DFT results

Bi3SbSe6 [Pm] | rVV10 | volume 29.6 Å³/atom